Calculated properties

1T-TiSe2 in P-3m1, -2.4% biaxial strain in the (0001) plane, other dimensions held / LDA / DOS near EF (about ±0.2 eV) 0.340 states/eV per atom / avg. Fermi velocity vF 4.757 10⁵ m/s / ΔE vs. the undeformed cell 11.88 meV/atom / mean biaxial stress (tension positive) -4.191 GPa
MoZrC₂ (molybdenum zirconium carbide) in P3m1 / PBE / DOS near EF (about ±0.2 eV) 0.464 states/eV per atom
TiSnS3Te in P3m1, +0.5% biaxial strain in the (0001) plane / LAK (remark: doubtful) / DOS near EF (about ±0.2 eV) 0.135 states/eV per atom
Ag-Au-Cu-Sn compound AgAuCuSn in P3m1 / PBEsol / DOS near EF (about ±0.2 eV) 0.344 states/eV per atom
Nb-W compound NbW in Cmmm / RPBE / DOS near EF (about ±0.2 eV) 0.655 states/eV per atom
Hf-Os compound HfOs in Pm-3m, +2% biaxial strain parallel to (111), zero out-of-plane strain / r2SCAN / DOS near EF (about ±0.2 eV) 0.124 states/eV per atom
Sb in Pm-3m / revPBE (remark: doubtful) / DOS near EF (about ±0.2 eV) 0.523 states/eV per atom
Hf₂GeSiTe₂ in P-4m2, biaxially strained by +1% in the (001) plane / r2SCAN (remark: doubtful: it relaxed to a cell whose proportions differ from the given one's by over 8%) / DOS near EF (about ±0.2 eV) 0.208 states/eV per atom / ΔE vs. the undeformed cell 2.891 meV/atom / mean biaxial stress (tension positive) 1.993 GPa